Simulation summary

formula & system & functional & remark & result \\
\hline
tetragonal (P42/nmc) Hf₀.₂₅Zr₀.₇₅O₂:Y with Y at a cation-site fraction of 12.5% and compensating V_O at an O-site fraction of 3.12% & stress-free, Zr₂₁Hf₇Y₄O₆₂ SQS supercell, one configuration & r2SCAN+rVV10 & the tetragonal cell is distorted, and is tetragonal only on average & ECN(Y) 7.8; mean Y bond length 2.331 angstrom; ECN(Zr) 6.7; mean Zr bond length 2.154 angstrom; ECN(Hf) 6.7; mean Hf bond length 2.135 angstrom \\
tetragonal (P42/nmc) ZrO2 with Y on 12.5% of the cation sites and compensating vacancies on 3.12% of the O sites, with the dopants filling adjacent cation planes in turn, normal to the polar phase's c axis & stress-free, Zr28Y4O62 cell & r2SCAN+rVV10 & the tetragonal cell is distorted, and is tetragonal only on average; the atoms moved further after the cell was relaxed, which leaves some stress & ECN(Y) 7.3; mean Y bond length 2.316 angstrom; ECN(Zr) 6.8; mean Zr bond length 2.155 angstrom; ECN(O) 3.5; mean O bond length 2.171 angstrom \\
yttrium-doped ZrO₂ in the polar Pca2_1 phase, Y on 6.25% of cation sites with compensating V_O on 1.56% of O sites & film orientation (111), -2% biaxial strain, Zr₃₀Y₂O₆₃ simulation cell, one quasi-random structure & r2SCAN+rVV10 & - & ECN(Y) 6.4; mean Y bond length 2.245 angstrom; ECN(Zr) 6.7; mean Zr bond length 2.130 angstrom; ECN(O) 3.4; mean O bond length 2.134 angstrom \\
ZrO₂ (polar orthorhombic, Pca2_1) with Y on 6.25% of cation sites and O-site vacancies of which 1.56% of O sites are compensating and 1.56% uncompensated & stress-free, Zr₃₀Y₂O₆₂ SQS supercell, one configuration & r2SCAN+rVV10 & - & ECN(Y) 6.4; mean Y bond length 2.258 angstrom; ECN(Zr) 6.5; mean Zr bond length 2.143 angstrom; ECN(O) 3.4; mean O bond length 2.147 angstrom \\